According to TPSS, Au3Bi2PS6 (space group P-3m1) (remark: doubtful: it includes the strain energy of another functional's geometry) has a formation enthalpy of 0.10 eV/atom. According to DFT (LDA), GaBAsSb (space group P3m1) has a lowest optical phonon frequency at Γ (imaginary shown as negative) of 33.24 1/cm. According to DFT-r2SCAN, Hf3NbSi8 (space group C222) has a ρ of 7.581 g/cm^3, an average nearest-neighbour interatomic distance of 2.595 Å, an a of 8.518 Å, a b of 8.796 Å, a cell parameter along the c axis of 4.988 Å and an average Nb-site bond length (10 nearest neighbors) of 2.760 Å. At the DFT (LDA) level, Nb3V3Sn2 (space group R32) (+1.6% equibiaxial strain in (0001)) shows a density of states N(E) averaged over approximately E_F ± 0.2 eV of 1.273 states/eV per atom, an elastic strain energy of 4.362 meV/atom and a ⟨σ_∥⟩ (tension positive) of 3.197 GPa. According to MACE-MPA-0 (machine-learned potential), ordered Si0.5Sn0.5 (space group C2/c) (-1% equibiaxial strain in (001)) has an average volume per atom of 26.9 Å3/atom. At the LAK level, CdPbBi2 (space group P-4m2) (remark: doubtful) shows a density of states N(E) averaged over approximately E_F ± 0.2 eV of 0.332 states/eV per atom. According to MACE-MPA-0 (machine-learned potential), AuAg3In2 (space group P-6m2) (+2.4% equibiaxial strain in (0001)) has an average volume per atom of 20.4 Å3/atom. At the PBE0 level, InNbC2 (space group P63mc) shows a computed lowest direct bandgap of 2.615 eV. At the DFT-PBEsol level, ordered In0.8Al0.2N (space group C2/m) shows a computed lowest direct bandgap of 0.820 eV. At the PET-MAD-S 1.6 (machine-learned potential) level, InTl3C3 (space group P-6m2) shows a C44 of 14.38 GPa. At the DFT-PBEsol level, MnSnTa2O8 (space group C2/m) (+1.6% biaxial strain in the (100) plane) shows an average volume per atom of 14.6 Å3/atom. According to DFT-r2SCAN, NbTi2W3N6 (space group P3m1) (at a pressure of 10 GPa) has a relative change in volume ΔV/V_0 of -2.698 %.